ZnF$_2$(110), ligand transfer F* + GeCl4 → Cl* + GeFCl3, which hands Cl to a top Zn atom (originally bonded to 5 F), 1.65 nm² slab cell; r2SCAN+rVV10; length of the new Cl-Zn bond in the product: 2.59 Å